Calculated properties

Formula & System & Method & Remark & Result \\
\hline
tetragonal (P42/nmc) ZrO$_{2}$ doped with 6.25 at.% Ti (cation basis) & coherent with the (001) plane of the polar phase at -1% biaxial strain, in its own most stable orientation, one SQS supercell (Zr$_{30}$Ti$_{2}$O$_{64}$) & r2SCAN+rVV10 & - & effective coordination number of Ti 4.3; mean bond length of Ti 1.897 Å; effective coordination number of Zr 6.6; mean bond length of Zr 2.142 Å; effective coordination number of O 3.2; mean bond length of O 2.122 Å \\
Hf$_{0.5}$Zr$_{0.5}$O$_{2}$:Ti (12.5 cat%) in the monoclinic P21/c phase & coherent with the (001) plane of the polar phase at +2% biaxial strain, in its own most stable orientation, one SQS supercell (Hf$_{14}$Zr$_{14}$Ti$_{4}$O$_{64}$) & r2SCAN+rVV10 & - & effective coordination number of Ti 5.8; mean bond length of Ti 2.006 Å; effective coordination number of Hf 6.7; mean bond length of Hf 2.121 Å; effective coordination number of Zr 6.6; mean bond length of Zr 2.131 Å \\
Ruddlesden-Popper Sr4Ti3O10 with 2 Al for Ti and 1 O vacancy in 2 formula units & lowest arrangement found, stress-free, space group Amm2 & r2SCAN+rVV10 & not checked against measurements & effective coordination number of Ti 5.9; largest displacement of Ti from its ideal site 0.08 Å; mean bond length of Al 1.852 Å; shortest bond of Al 1.770 Å; effective coordination number of Al 4.9; largest displacement of Al from its ideal site 0.26 Å \\
tetragonal (P42/nmc) ZrO$_{2}$ doped with 12.5 at.% Ti (cation basis) & coherent with the (111) plane of the polar phase at -2% biaxial strain, in its own most stable orientation, one SQS supercell (Zr$_{28}$Ti$_{4}$O$_{64}$) & r2SCAN+rVV10 & the tetragonal cell is distorted, and is tetragonal only on average & effective coordination number of Ti 4.8; mean bond length of Ti 1.915 Å; effective coordination number of Zr 6.5; mean bond length of Zr 2.138 Å; effective coordination number of O 3.1; mean bond length of O 2.105 Å \\
Ti-doped antipolar orthorhombic Pbca HfO$_{2}$ with 6.25% of the cation sites occupied by Ti & coherent with the (001) plane of the polar phase at -3% biaxial strain, in its own most stable orientation, one SQS supercell (Hf$_{30}$Ti$_{2}$O$_{64}$) & r2SCAN+rVV10 & - & effective coordination number of Ti 6.4; mean bond length of Ti 2.038 Å; effective coordination number of Hf 6.8; mean bond length of Hf 2.125 Å; effective coordination number of O 3.4; mean bond length of O 2.116 Å \\
anatase TiO2 with 7 Ge for Ti in 8 formula units & one quasi-random cell, stress-free, space group P-42m & r2SCAN+rVV10 & not checked against measurements & effective coordination number of Ti 6; largest displacement of Ti from its ideal site 0.00 Å; largest displacement of O from its ideal site 0.06 Å \\
perovskite polymorph of SrTiO$_{3}$ & monoclinic Cm-phase film, (110) orientation, biaxial strain of -0.5% & r2SCAN+rVV10 & not checked against measurements; its symmetry isn't settled & effective coordination number of Ti 6; largest displacement of Ti from its ideal site 0.03 Å; largest displacement of O from its ideal site 0.15 Å \\
a (111) superlattice of perovskite SrTiO3 and SrHfO3 & 3 and 1 cation planes in turn, stress-free, space group P-1 & r2SCAN+rVV10 & not checked against measurements & effective coordination number of Ti 6; largest displacement of Ti from its ideal site 0.03 Å; mean bond length of Hf 2.053 Å; shortest bond of Hf 2.049 Å; effective coordination number of Hf 6; largest displacement of Hf from its ideal site 0.00 Å \\